DFT results

Crystal & Functional & Electronic density of states near the Fermi level (within about 0.4 eV) [states/eV per atom] \\
\hline
theta-CuGa2 & DFT-PBEsol & 0.250 \\